Task: estimate the optB86b-vdW result for Pd3Se4 in Fd-3m.
Answer: density 7.16 g/cm³, decomposition energy ΔE<sub>d</sub> (compound minus competing phases) 34 meV per atom and total density of states (TDOS) at E<sub>F</sub> 0.51 per eV per atom